Computed values

TiP [P63/mmc], spin-orbit: if heavy by r2SCAN → resistivity at 300 K of a square wire 8 nm wide in r2SCAN, with any correction for spin-orbit coupling 43.5 μΩ cm, product of density and phonon-limited resistivity at 300 K 119.2 μΩ cm g/cm³
beta-brass (CuZn), spin-orbit: if heavy by r2SCAN → resistivity at 300 K of a square wire 8 nm wide in r2SCAN, with any correction for spin-orbit coupling 11.3 μΩ cm
ordered ZrAs0.25P0.75 [P-6m2], spin-orbit: if heavy by r2SCAN → resistivity at 300 K of a square wire 8 nm wide in r2SCAN, with any correction for spin-orbit coupling 46.5 μΩ cm
CrB3 [R-3m], spin-orbit: if heavy by r2SCAN → resistivity at 300 K of a square wire 8 nm wide in r2SCAN, with any correction for spin-orbit coupling 14.3 μΩ cm
Zr2MoN2 [P4/nmm], spin-orbit: if heavy by r2SCAN → resistivity at 300 K of a square wire 8 nm wide in r2SCAN, with any correction for spin-orbit coupling 24.7 μΩ cm
Zr7Al4C10 [P-3m1], spin-orbit: if heavy by r2SCAN → resistivity at 300 K of a square wire 8 nm wide in r2SCAN, with any correction for spin-orbit coupling 51.7 μΩ cm
Zr4Al2C5 [P-3m1], spin-orbit: if heavy by r2SCAN → resistivity at 300 K of a square wire 8 nm wide in r2SCAN, with any correction for spin-orbit coupling 77.8 μΩ cm
ordered ScGa0.4Al2.6 [P4/m], spin-orbit: if heavy by r2SCAN → resistivity at 300 K of a square wire 8 nm wide in r2SCAN, with any correction for spin-orbit coupling 26.0 μΩ cm
Sc2ZrN2 [Immm] by r2SCAN → resistivity at 300 K of a square wire 8 nm wide in r2SCAN, with any correction for spin-orbit coupling 28.5 μΩ cm, Drude lifetime of the electrons at 300 K 10.6 fs, phonon-limited resistivity at 77 K by Ziman's formula in r2SCAN, with any correction for spin-orbit coupling 2.05 μΩ cm, plasma energy in r2SCAN 4.09 eV, rise of the phonon-limited resistivity with temperature at 300 K in r2SCAN, with any correction for spin-orbit coupling 0.447 % per K, ratio of the highest to the lowest resistivity by direction in r2SCAN, with any correction for spin-orbit coupling 3.77
AlZr4N3 [P63/mmc], spin-orbit: if heavy by r2SCAN → resistivity at 300 K of a square wire 8 nm wide in r2SCAN, with any correction for spin-orbit coupling 79.4 μΩ cm
ScZrN2 [P4/mmm], spin-orbit: if heavy by r2SCAN → resistivity at 300 K of a square wire 8 nm wide in r2SCAN, with any correction for spin-orbit coupling 19.8 μΩ cm
theta-CuGa2, spin-orbit: if heavy by r2SCAN → resistivity at 300 K of a square wire 8 nm wide in r2SCAN, with any correction for spin-orbit coupling 14.1 μΩ cm
TiBe2C2 [P-3m1], spin-orbit: if heavy by r2SCAN → resistivity at 300 K of a square wire 8 nm wide in r2SCAN, with any correction for spin-orbit coupling 59.0 μΩ cm
Be4BC [P4/mmm], spin-orbit: if heavy by r2SCAN → resistivity at 300 K of a square wire 8 nm wide in r2SCAN, with any correction for spin-orbit coupling 16.0 μΩ cm
ScTiGaAl5 [P4/mmm], spin-orbit: if heavy by r2SCAN → resistivity at 300 K of a square wire 8 nm wide in r2SCAN, with any correction for spin-orbit coupling 30.6 μΩ cm
MoN [P63/mmc] by r2SCAN → resistivity at 300 K of a square wire 8 nm wide in r2SCAN, with any correction for spin-orbit coupling 19.3 μΩ cm, Drude lifetime of the electrons at 300 K in r2SCAN, with any correction for spin-orbit coupling 5.6 fs, phonon-limited resistivity at 77 K by Ziman's formula in r2SCAN, with any correction for spin-orbit coupling 2.17 μΩ cm, plasma energy in r2SCAN, with any correction for spin-orbit coupling 6.83 eV, rise of the phonon-limited resistivity with temperature at 300 K in r2SCAN, with any correction for spin-orbit coupling 0.406 % per K, ratio of the highest to the lowest resistivity by direction 4.13
Mg2BeSiB2C2 [P3m1], spin-orbit: if heavy by r2SCAN → resistivity at 300 K of a square wire 8 nm wide in r2SCAN, with any correction for spin-orbit coupling 85.0 μΩ cm
211 MAX phase Nb2AlC, spin-orbit: if heavy by r2SCAN → resistivity at 300 K of a square wire 8 nm wide in r2SCAN, with any correction for spin-orbit coupling 20.5 μΩ cm
NiBeAl3 [Cmcm], spin-orbit: if heavy by r2SCAN → resistivity at 300 K of a square wire 8 nm wide in r2SCAN, with any correction for spin-orbit coupling 20.2 μΩ cm
Nb2GaC MAX phase [P63/mmc], spin-orbit: if heavy by r2SCAN → resistivity at 300 K of a square wire 8 nm wide in r2SCAN, with any correction for spin-orbit coupling 28.8 μΩ cm
Mg2AgIn [P4/mmm], spin-orbit: if heavy by r2SCAN → resistivity at 300 K of a square wire 8 nm wide in r2SCAN, with any correction for spin-orbit coupling 15.0 μΩ cm
NbSiAs [P4/nmm], spin-orbit: if heavy by r2SCAN → resistivity at 300 K of a square wire 8 nm wide in r2SCAN, with any correction for spin-orbit coupling 82.5 μΩ cm
ScZr4C4O [I4/mmm] by r2SCAN → resistivity at 300 K of a square wire 8 nm wide in r2SCAN, with any correction for spin-orbit coupling 37.5 μΩ cm, Drude lifetime of the electrons at 300 K in r2SCAN, with any correction for spin-orbit coupling 17.0 fs, phonon-limited resistivity at 77 K by Ziman's formula in r2SCAN, with any correction for spin-orbit coupling 1.15 μΩ cm, plasma energy in r2SCAN, with any correction for spin-orbit coupling 3.75 eV, rise of the phonon-limited resistivity with temperature at 300 K 0.496 % per K, ratio of the highest to the lowest resistivity by direction in r2SCAN, with any correction for spin-orbit coupling 5.95
Mo2RuAl4B2 [Cmmm], spin-orbit: if heavy by r2SCAN → resistivity at 300 K of a square wire 8 nm wide in r2SCAN, with any correction for spin-orbit coupling 33.4 μΩ cm
ZrTi2GeN [Cmcm], spin-orbit: if heavy by r2SCAN → resistivity at 300 K of a square wire 8 nm wide in r2SCAN, with any correction for spin-orbit coupling 22.3 μΩ cm
Y2Zn16In [R3m] by r2SCAN → resistivity at 300 K of a square wire 8 nm wide in r2SCAN, with any correction for spin-orbit coupling 33.9 μΩ cm, Drude lifetime of the electrons at 300 K in r2SCAN, with any correction for spin-orbit coupling 15.9 fs, phonon-limited resistivity at 77 K by Ziman's formula 2.77 μΩ cm, plasma energy in r2SCAN, with any correction for spin-orbit coupling 4.41 eV, rise of the phonon-limited resistivity with temperature at 300 K in r2SCAN, with any correction for spin-orbit coupling 0.354 % per K, ratio of the highest to the lowest resistivity by direction in r2SCAN, with any correction for spin-orbit coupling 1.32
Sc3S4 [C2/m], spin-orbit: if heavy by r2SCAN → resistivity at 300 K of a square wire 8 nm wide in r2SCAN, with any correction for spin-orbit coupling 47.8 μΩ cm
YB2C [Pbam], spin-orbit: if heavy by r2SCAN → resistivity at 300 K of a square wire 8 nm wide in r2SCAN, with any correction for spin-orbit coupling 37.9 μΩ cm
Rh3Zn2Al [Cmmm] by r2SCAN → resistivity at 300 K of a square wire 8 nm wide in r2SCAN, with any correction for spin-orbit coupling 13.9 μΩ cm, Drude lifetime of the electrons at 300 K in r2SCAN, with any correction for spin-orbit coupling 30.2 fs, phonon-limited resistivity at 77 K by Ziman's formula 0.67 μΩ cm, plasma energy in r2SCAN, with any correction for spin-orbit coupling 6.04 eV, rise of the phonon-limited resistivity with temperature at 300 K in r2SCAN, with any correction for spin-orbit coupling 0.366 % per K, ratio of the highest to the lowest resistivity by direction in r2SCAN, with any correction for spin-orbit coupling 1.27
LiPdGa [P-3m1], spin-orbit: if heavy by r2SCAN → resistivity at 300 K of a square wire 8 nm wide in r2SCAN, with any correction for spin-orbit coupling 16.2 μΩ cm
ScRh2In [P63/mmc] by r2SCAN → resistivity at 300 K of a square wire 8 nm wide in r2SCAN, with any correction for spin-orbit coupling 72.4 μΩ cm, Drude lifetime of the electrons at 300 K in r2SCAN, with any correction for spin-orbit coupling 6.4 fs, phonon-limited resistivity at 77 K by Ziman's formula in r2SCAN, with any correction for spin-orbit coupling 11.46 μΩ cm, plasma energy in r2SCAN 3.61 eV, rise of the phonon-limited resistivity with temperature at 300 K in r2SCAN, with any correction for spin-orbit coupling 0.348 % per K, ratio of the highest to the lowest resistivity by direction in r2SCAN, with any correction for spin-orbit coupling 1.18
Ni3BeZn2 [P4/mmm] by r2SCAN → resistivity at 300 K of a square wire 8 nm wide in r2SCAN, with any correction for spin-orbit coupling 18.4 μΩ cm, Drude lifetime of the electrons at 300 K in r2SCAN, with any correction for spin-orbit coupling 28.0 fs, phonon-limited resistivity at 77 K by Ziman's formula 0.65 μΩ cm, plasma energy in r2SCAN, with any correction for spin-orbit coupling 5.85 eV, rise of the phonon-limited resistivity with temperature at 300 K in r2SCAN, with any correction for spin-orbit coupling 0.385 % per K, ratio of the highest to the lowest resistivity by direction in r2SCAN, with any correction for spin-orbit coupling 1.30